DFT results

Q: What does AM05 give for Sn2Si3CGe4 (Imm2)?
A: The density of states within about 0.4 eV of the Fermi level is 0.134 states/eV per atom.

Q: What does DFT-PBE give for O_i^{×} in Pt5Rh3 (I4/mmm) (calculated in a cell of 32 atoms)?
A: The density of states within about 0.4 eV of the Fermi level is 1.444 states/eV per atom.